Task: estimate the HSE result for the TlPS3(110) surface (space group Immm) (5.1 Å film).
Answer: specific surface energy 0.0 J/m^2

Q: What does r²SCAN give for the Y6P5As(010) surface (space group C2/m) (17.9 Å film)?
A: The specific surface energy is 1.6 J/m^2.

Q: What does BEEF-vdW give for the (101) surface of V5Pt4Ni (space group P4/mmm) (5.3 Å film) (remark: doubtful: it includes the strain energy of another functional's geometry)?
A: The specific surface energy is 2.2 J/m^2.

Task: estimate the r2SCAN+rVV10 result for the (110) surface of V2MoCr (space group P4/mmm) (6.3 Å film).
Answer: specific surface energy 3.3 J/m^2

Q: What does MACE-MPA-0 (machine-learned potential) give for the Zr5HfC4(100) surface (space group C2/m) (20.8 Å film)?
A: The specific surface energy is 1.6 J/m^2.

Q: What does r²SCAN give for the Sc6C2Bi3(101) surface (space group I4/mmm) (13.0 Å film)?
A: The specific surface energy is 1.0 J/m^2.

Task: estimate the LDA result for the NiRu4Hf5(110) surface (space group P4/mmm) (9.0 Å film) (remark: doubtful: it includes the strain energy of another functional's geometry).
Answer: specific surface energy 2.4 J/m^2

Task: estimate the HISS result for the (010) surface of K2HgTe2 (space group C2/m) (3.5 Å film) (remark: doubtful: it includes the strain energy of another functional's geometry).
Answer: specific surface energy 0.1 J/m^2

Task: estimate the GGA-PBEsol result for the MoTa2N3(010) surface (space group Pmc21) (8.9 Å film).
Answer: specific surface energy 3.1 J/m^2

Task: estimate the BEEF-vdW result for the GaCoRhNb(110) surface (space group F-43m) (10.7 Å film) (remark: doubtful: it includes the strain energy of another functional's geometry).
Answer: specific surface energy 1.8 J/m^2

Q: What does r2SCAN+SOC give for the (001) surface of Sc3Se2S (space group Immm) (22.8 Å film)?
A: The specific surface energy is 0.8 J/m^2.

Q: What does GGA-PBEsol give for the Zr2CSi(100) surface (space group Pmn21) (8.0 Å film)?
A: The specific surface energy is 1.8 J/m^2.

Q: What does PET-OMat-S (machine-learned potential) give for the HPN2(100) surface (space group P212121) (9.3 Å film)?
A: The specific surface energy is 1.9 J/m^2.

Q: What does LDA give for the BiAs3Se6(010) surface (space group P21/m) (5.7 Å film) (remark: doubtful: it includes the strain energy of another functional's geometry)?
A: The specific surface energy is 0.5 J/m^2.

Task: estimate the PET-OMat-S (machine-learned potential) result for the InZn2Au2(100) surface (space group P4/mbm) (11.7 Å film).
Answer: specific surface energy 0.6 J/m^2

Q: What does GGA-PBEsol give for the AlAu(110) surface (space group P4/nmm) (10.0 Å film)?
A: The specific surface energy is 0.6 J/m^2.

Q: What does PET-OMat-S (machine-learned potential) give for the Sn2SrTe3(11-20) surface (space group P-3m1) (6.8 Å film)?
A: The specific surface energy is 0.4 J/m^2.

Task: estimate the r²SCAN result for the Au6Ca2Sb(10-10) surface (space group P-3m1) (5.5 Å film).
Answer: specific surface energy 0.8 J/m^2

Q: What does EAM (force field) give for the L21 AlFe2Ti(110) surface (8.1 Å film)?
A: The specific surface energy is 1.5 J/m^2.

Task: estimate the GGA-PBEsol result for the NiMnCaP2(100) surface (space group I-4m2) (3.8 Å film).
Answer: specific surface energy 1.6 J/m^2

Task: estimate the GGA-PBEsol result for the Ni4PtCo2(010) surface (space group Imm2) (5.2 Å film).
Answer: specific surface energy 2.7 J/m^2

Q: What does HSE12s give for the Zn2Cu4Ca(101) surface (space group I4/mmm) (7.8 Å film) (remark: doubtful: it includes the strain energy of another functional's geometry)?
A: The specific surface energy is 1.2 J/m^2.

Q: What does optB86b-vdW give for the Ag2TiHf(110) surface (space group P4mm) (9.4 Å film) (remark: doubtful: it includes the strain energy of another functional's geometry)?
A: The specific surface energy is 1.8 J/m^2.

Task: estimate the HSE12s result for the Al2BP3(100) surface (space group Imm2) (9.0 Å film) (remark: doubtful: it includes the strain energy of another functional's geometry).
Answer: specific surface energy 0.9 J/m^2

Q: What does r²SCAN give for the Ga4Cr2Sc(101) surface (space group I4/mmm) (11.8 Å film) (remark: doubtful: the cells may be in different spin or electronic states, so their differences needn't come from the stated change)?
A: The specific surface energy is 0.6 J/m^2.

Task: estimate the r²SCAN result for the InLiF3(010) surface (space group P-1) (9.5 Å film) (remark: doubtful: it includes the strain energy of another functional's geometry).
Answer: specific surface energy 1.0 J/m^2

Task: estimate the r²SCAN result for the (110) surface of ScPtSn (space group F-43m) (6.7 Å film).
Answer: specific surface energy 1.4 J/m^2

Task: estimate the HSE result for the (110) surface of Ca2MgAu (space group P4/mmm) (5.1 Å film) (remark: doubtful: it includes the strain energy of another functional's geometry).
Answer: specific surface energy 0.6 J/m^2

Q: What does PET-OMat-S+D3(BJ) (machine-learned potential) give for the Bi2Se2Te(100) surface (space group Immm) (10.6 Å film)?
A: The specific surface energy is 0.6 J/m^2.

Task: estimate the HSE result for the RuN2(001) surface (space group Pnnm) (5.3 Å film).
Answer: specific surface energy 1.4 J/m^2

Task: estimate the r2SCAN+D3(BJ)-ATM result for the ZnAgZr4(110) surface (space group P4/mmm) (6.9 Å film).
Answer: specific surface energy 2.0 J/m^2

Q: What does vdW-DF give for the NiYLa2(110) surface (space group P4mm) (9.8 Å film) (remark: doubtful: it includes the strain energy of another functional's geometry)?
A: The specific surface energy is 0.9 J/m^2.